When the band of the antisymmetric C-H stretch of CH3 bonded to Si (6 modes per cell) at the reacting site after the step Si-H* + SiMe3(NMe2) → Si-SiMe3* + HNMe2 on Si(111) with each topmost Si atom capped by a single H (lateral cell size 1.2 nm²) is calculated with r2SCAN+rVV10 (remark: the product may have lower forms), the harmonic wave number of the lowest-energy mode in the band is 3090 cm^-1, the max. harmonic freq. in the band is 3116 cm^-1, the harmonic wavenumber ν̃ probed by a surface-normal electric field is 3093 cm^-1 and the harmonic wavenumber for an electric field parallel to the surface is 3098 cm^-1.